Lu on BAs(001)
functional: r²SCAN
interfacial energy: -1.83 J/m²

Mo on BeTe(110)
functional: r²SCAN
interfacial energy: 1.68 J/m²

Y on Ge(001)
functional: r²SCAN
interfacial energy: -3.29 J/m²

CoSi on Cd2SeTe(110)
functional: r²SCAN
interfacial energy: 1.84 J/m²

Os on GaSb(110)
functional: r²SCAN
interfacial energy: 1.50 J/m²

Sc3Si5 on Si(001)
functional: r²SCAN
interfacial energy: 0.934 J/m²

Zr on ZnTe(001)
functional: r²SCAN
interfacial energy: -0.407 J/m²

Ho on CdSe(10-10)
functional: r²SCAN
interfacial energy: -3.15 J/m²